DFT results

Task: estimate the r2SCAN result for the point defect I_Br (site 2 of 2) in CaH2PbO2Br2 (Cm, No. 8) (1 out of 8).
Answer: lattice constant a 11.63 angstrom, b 3.962 angstrom, lattice constant c 7.392 angstrom, mean distance between the dopant and its 2 nearest neighbours 2.813 angstrom and relative variation of the volume per atom 1.962 %

Q: What does HSE06 give for the (1 1 0) surface of BaMgH4 (Cmcm, No. 63) (3.9 Å thick)?
A: The calculated Eg (direct) is 3.864 eV.

Task: estimate the r2SCAN result for the neutral point defect V_Cu in Nb2CuZn3 (P63/mmc, No. 194) (36-atom simulation cell).
Answer: maximum host-atom displacement 0.090 angstrom

Task: estimate the r2SCAN result for the neutral point defect V_Sr (9-fold site) in Sr3InO (Pmma, No. 51) (30-atom simulation cell).
Answer: density of states within about 0.4 eV of the Fermi energy 0.493 states/eV per atom

Q: What does MACE-MPA-0+D3(BJ) (machine-learned potential) give for NaCuZrTe3 (Pnma, No. 62)?
A: The average volume per atom is 25.3 Å³ per atom.

Task: estimate the PET-OMAD-S (machine-learned potential) result for ScSH (P-6m2, No. 187).
Answer: average volume per atom 12.0 Å³ per atom

Q: What does rev-vdW-DF2 give for Lu2In4C3At6 (C2/m)?
A: The density of states within about 0.4 eV of the Fermi energy is 0.250 states/eV per atom and the mixing energy relative to Lu2CAt2 and In2CAt2 in the P-3m1 structure is 1.190 meV per atom.

Task: estimate the HSE06 result for the (110) surface of IrCoPtAl (P4mm) (5.9 Å film) (remark: doubtful: it includes the strain energy of another functional's geometry).
Answer: surface energy γ 2.07 J/m2

Task: estimate the LDA result for a neutral P-on-Al antisite (next to 1 As and 3 P) in Ga3Al3P5As (P2) (24-atom cell) (remark: doubtful).
Answer: net spin magnetic moment per cell 0.031 μ_B

Q: What does PET-OMAD-S (machine-learned potential) give for the point defect P_S (next to 2 Sn and 1 Ti) in ZrTiSn2S8 (P2/m, No. 10) (1 out of 16) (remark: doubtful: it includes the strain energy of another functional's geometry)?
A: The ΔE_sub is 2.06 eV.

Task: estimate the r2SCAN result for BaScCuTe3 (Cmcm, No. 63).
Answer: lattice constant a 4.341 angstrom, b 14.80 angstrom and lattice constant c 11.05 angstrom

Q: What does r2SCAN give for LaCu2Sb2 (Cmme, No. 67)?
A: The density of states within about 0.4 eV of the Fermi energy is 0.272 states/eV per atom.

Task: estimate the r2SCAN result for Y3AuAl3Ge2 (P-62m, No. 189).
Answer: calculated bandgap energy 0.00 eV

Task: estimate the r2SCAN result for LaAuZnAs2 (P3m1).
Answer: lattice constant a 4.344 angstrom, lattice constant c 6.979 angstrom, volumetric mass density 8.022 g/cm^3, mean nearest-neighbour (NN) spacing 2.668 angstrom and shortest interatomic contact 2.544 angstrom

Q: What does HISS give for the (010) surface of MgCd2SSe2 (Cmc21) (3.6 Å film)?
A: The ionization potential is 6.73 eV.

Q: What does PBEsol give for the (010) surface of Rb2SrSn2Se4 (C2/m) (8.4 Å film)?
A: The ionization potential is 4.09 eV.

Q: What does r2SCAN+rVV10 give for Zr3Rh2PdAlIn2 (Amm2, No. 38) (remark: doubtful: it includes the strain energy of another functional's geometry)?
A: The formation energy from the elements is -0.81 eV/atom.

Q: What does PBEsol give for a (001)-cut slab of MnGaSn (about 12 Å thick, with germanium in place of the outermost tin)?
A: The net magnetization is 0.92 Bohr magnetons per atom.

Q: What does r2SCAN give for Zr6N5 (C2/m)?
A: The lattice constant a is 5.638 angstrom, the b is 9.738 angstrom and the lattice constant c is 5.621 angstrom.

Q: What does WC give for the (11-20) surface of MgCdHg2Te4 (R3m, No. 160) (4.6 Å thick) (remark: doubtful: it includes the strain energy of another functional's geometry)?
A: The surface energy γ is 0.28 J/m2.

Task: estimate the EAM (force field) result for MoPtPdNi (P4mm) (remark: doubtful: it relaxed to a cell whose proportions differ from the given one's by over 8%).
Answer: lowest zone-center optical phonon frequency (negative if imaginary) 88.05 cm-1

Task: estimate the r2SCAN result for RbCsAu4AsP (F222, No. 22).
Answer: onset energy of strong light absorption (abs. coeff. 10/μm) 1.628 eV, R(589 nm) 42.86 %, refractive index at a wavelength of 589 nm 3.316, refractive index at a wavelength of 193 nm 1.523 and imaginary refractive index (193 nm) 1.116

Task: estimate the PBEsol result for the neutral point defect Sn_Se (2-fold site) in a sheet of Sn3Se3S (28-atom simulation cell) (remark: doubtful).
Answer: electron affinity 4.39 eV

Task: estimate the OFR2 result for the neutral point defect S_Se (next to 4 Zn) in Cd2Zn3S2Se3 (Cm, No. 8) (30-atom simulation cell).
Answer: calculated largest eigenvalue gap in the neighborhood of the Fermi level 0.862 eV and calculated gap between the highest occupied and lowest unoccupied levels 0.862 eV

Q: What does SevenNet-l3i5 (machine-learned potential) give for Pt5Cu (C2/m)?
A: The formation energy from the elements is -0.06 eV/atom.

Q: What does r2SCAN+D3(BJ)-ATM give for the neutral point defect S_P in RbPS3 (Immm, No. 71) (40-atom simulation cell)?
A: The net spin magnetic moment per cell is 1 μ_B and the maximum site-projected spin moment is 0.208 μ_B.

Q: What does PBEsol give for the (1 1 0) surface of MgScRhPd (F-43m, No. 216) (6.7 Å thick)?
A: The density of states within about 0.2 eV of the Fermi energy is 0.494 states/eV per atom.

Q: What does HSE06 give for the neutral point defect V_Zn (site 3 of 3) in CdZnSSe (Pmm2, No. 25) (pure-element reservoirs, 24-atom supercell) (remark: doubtful: it includes the strain energy of another functional's geometry)?
A: The E_f is 4.78 eV.

Q: What does PBEsol give for the point defect Ag_Pd (next to 6 Pd, 1 Pt and 5 Sb) in PtPd3Sb (C2/m, No. 12) (1 out of 18)?
A: The ΔE_sub is 0.45 eV.

Q: What does r2SCAN give for W substituting for Si in orthorhombic BeSiN2 (Pna21) (1 in 16) (remark: doubtful: two programs disagree under PBEsol)?
A: The maximum site-projected spin moment is 0.921 μ_B.

Task: estimate the optB86b-vdW result for a 2D sheet of CaZnAsCl (R-3m, No. 166) (1L).
Answer: harmonic average of the effective mass of holes over crystal directions 0.210 m₀

Task: estimate the LDA result for the point defect Sn_Al (site 3 of 7) in GaAl7Sb8 (P3m1, No. 156) (1 out of 21) (remark: doubtful: it includes the strain energy of another functional's geometry).
Answer: ΔE_sub 0.92 eV